(001)-oriented cubic SnSSe surface (F-43m, No. 216), 10.6 Å thick film | HISS | calculated smallest direct gap 1.506 eV
tetragonal MgLa2P2 (P4/mbm, No. 127) | HSE (remark: doubtful: it includes the strain energy of another functional's geometry) | energy of formation -1.33 eV per atom
Fe4Ni5, (100)-cut slab, slab thickness ca. 11 Å, Miller indices {110} in the underlying cubic lattice, Mn substitution at the outermost Fe positions | HISS | density of states within about 0.2 eV of the Fermi level 0.216 states/eV per atom | spin polarisation near the Fermi level 20.78 % | largest spin moment on one atom 4.255 μB
tetragonal Mg3Sc2Au2Zn (P-4m2, No. 115), substitutional Ni impurity at the Zn site (Ni_Zn), 1 out of 4 | HSE | density of states within about 0.4 eV of the Fermi level 0.410 states/eV per atom
(11-20)-oriented trigonal CsScMnBr6 surface (P312, No. 149), 10.2 Å thick film | HISS | largest spin moment on one atom 4.693 μB
Sc2Mn3Zn4 (Fmmm) | HSE | volume 14.5 Å³ per atom
(001)-oriented tetragonal CrPd4 surface (I4/m, No. 87), 3.9 Å thick film | r²SCAN+rVV10 (remark: not the ground state; doubtful: it includes the strain energy of another functional's geometry) | surface energy 2.03 J/m²
(11-20)-oriented rhombohedral TiNb3CN3 surface (R3m, No. 160), 7.7 Å thick film | mTASK | work function 2.36 eV
hexagonal Zr2SbP (P63/mmc, No. 194), substitutional Hf impurity at the Zr site (Hf_Zr), 1 out of 16 | AM05 (remark: doubtful: it includes the strain energy of another functional's geometry) | substitution energy 0.32 eV
(110)-oriented tetragonal Mg4RhNi surface (P4/mmm, No. 123), 8.8 Å thick film | PET-OMat-S (machine-learned potential) | surface energy 1.16 J/m²
triclinic Sc3Te4 (P-1, No. 2), substitutional Se impurity at the Te site (Se_Te) (4-fold site), 1 out of 20 | r²SCAN | density of states within about 0.4 eV of the Fermi level 0.463 states/eV per atom
Pd5Zn2Al (I4/mmm), (100) surface, 10.0 Å film | r²SCAN | density of states within about 0.2 eV of the Fermi level 0.335 states/eV per atom
triclinic Cd3HgZnS5 (P1, No. 1), neutral Zn-on-Cd antisite (Zn_Cd) (site 1 of 3), 30-atom supercell, referenced to the pure elements | mBEEF (remark: doubtful: it includes the strain energy of another functional's geometry) | defect formation energy -0.23 eV
tetragonal Ti2AlSn (P4/mmm, No. 123), substitutional Mo impurity at the Ti site (Mo_Ti), 1 out of 16 | r²SCAN+D3(BJ) (remark: doubtful) | substitution energy 0.97 eV
tetragonal BaAcO2I (I4mm, No. 107) | GGA-PBEsol | elastic constant C44 10.73 GPa | Poisson's ratio (Hill average) 0.273 | longitudinal speed of sound in a polycrystal 3.019 km/s | transverse speed of sound in a polycrystal 1.687 km/s | elastic Debye temperature 188.3 K
Ti2Pd, (101)-cut slab, thickness ≈ 12 Å, Hf substituted for the outermost Ti | optPBE-vdW | density of states within about 0.2 eV of the Fermi level 0.892 states/eV per atom
(11-20)-oriented rhombohedral K4BeP2 surface (R-3m, No. 166), 5.5 Å thick film | HSEsol | calculated smallest direct gap 1.009 eV
Li3BaTa4O12 (Im-3), neutral Ta-on-Li antisite, 40-atom cell | GGA-PBEsol | density of states within about 0.4 eV of the Fermi level 0.309 states/eV per atom
Ag2HgSiSe3Te (Cm), (010) surface, 12.5 Å film | PET-OMAD-S (machine-learned potential) | surface energy 0.29 J/m²
monoclinic ScInGa2O6 (Cm, No. 8), neutral Ga vacancy (V_Ga) (4-fold site), 30-atom simulation cell | GAM (remark: doubtful) | calculated widest gap near the Fermi level 1.605 eV
trigonal Pd7Cu4Ga (P-3m1, No. 164) | HSE | calculated band gap 0.00 eV
In2Al2S3Se, sheet | PBEsol+D3 | ionization potential 6.13 eV
(010)-oriented monoclinic AgZnGaTe3 surface (Cm, No. 8), 6.5 Å thick film | mTASK | ionization potential 5.20 eV
(010)-oriented orthorhombic Ir5Rh4 surface (Immm, No. 71), 8.1 Å thick film | DFT-LDA | work function 4.63 eV